Computed values

compound & space group & theory & volume [Å³/atom] \\
\hline
monoclinic HgZnMg$_{3}$STe$_{4}$ & Cm, monoclinic & DFT (PBEsol) & 30.3 \\